hydroxylated α-Al₂O₃(0001) surface with 15.3 bridging OH groups per nm², band of the rock of CH3 bonded to O (2 modes per cell) at the reacting site after the step O-H* + Hf(MeCp)2Me(OMe) → O-Hf(MeCp)2(OMe)* + CH4, slab model with a cell area of 1.4 nm² | r2SCAN+rVV10 (remark: such values missed their lab check in r2SCAN+rVV10; the product may have lower forms) | harmonic vibrational frequency (intensity-weighted average) 1178 cm^-1 | harmonic vibrational frequency upon H-to-D isotopic substitution 906 cm^-1
a-InGaZnO₄ (low density, 5.24 g/cc), O atom (bonded to 1 In, 2 Ga and 1 Zn at 1.83 to 2.29 Å), quenched, defect-free, sample ID 3 | HSE06 on r2SCAN geometries (remark: such values missed their lab check; a learned potential made the glass) | ¹⁷O quadrupole coupling constant (C_Q) -3.59 MHz
L21 AlScPd₂ | r2SCAN + spin-orbit coupling (remark: not checked against measurements; the phonons aren't converged; the lattice has imaginary phonons at 295 K in one or more functionals) | electron-phonon coupling constant λ 0.563 | electron–phonon transport coupling parameter 0.747 | logarithmic mean phonon energy, ω_log 8.54 meV
unsupported (110) nanosheet comprising 8 cationic layers of m-ZrO₂ (P21/c), F substituted for O at 2 F per O, 3 O replaced per 39 Å² on each face | one-shot HSE06 on r2SCAN+rVV10 orbitals and geometries (remark: not checked against measurements; the k-mesh can miss a band edge) | average ionization potential of the two surfaces 10.53 eV | average electron affinity (EA) of the top and bottom surfaces 4.96 eV | theoretical electronic band gap (counting any surface states) 5.56 eV